Computed values

Q: What does r²SCAN give for the H<sub>i</sub>–Zr<sub>Hf</sub> center in HfO<sub>2</sub> in Pca2<sub>1</sub> (charge +1, C1 symmetry, local vibrational mode: the 2nd highest of 3, a bend or wag of H across its bond to O)?
A: The harmonic isotopic shift on replacing ¹⁶O with ¹⁸O at a site 0.97 Å from the defect's H is -2.7 cm^-1.

Q: What does HISS give for V_O in a-In-Nb-O (In:Nb = 5:1) (site mean, E<sub>F</sub> set to the CBM, μ = ½E(O<sub>2</sub>)) (remark: a learned potential made the glass; not checked against measurements; single trapped electrons weren't searched, and may be lower in hybrids; some of its traps are shallow in r2SCAN, and may ionise in a larger cell; at some sites another trap is over 1 eV lower)?
A: The ΔE<sub>f</sub> (charge 0) is 4.04 eV.

Task: estimate the HSE06 on r2SCAN geometries result for an In atom (bonded to 5 O; 3.94 Å from the defect) at an O vacancy (charge 0; the missing O was bonded to 2 In and 1 Ga; nearest metals In at 1.7 Å, In at 1.9 Å, Ga at 2.0 Å, In at 3.6 Å and In at 3.8 Å) in amorphous In-Ga oxide (In:Ga = 2:1) (remark: such values missed their lab check, which had only other elements; a learned potential made the glass).
Answer: ¹¹⁵In quadrupole coupling C_Q (eQV_zz/h) 338 MHz

Task: estimate the HSE06 result for Au<sub>Mo</sub> in α-MoO<sub>3</sub> in Pnma (remark: a charge may not be stable; the carriers may be the host's own; a further charge may be stable).
Answer: lowest charge state that is stable -5 e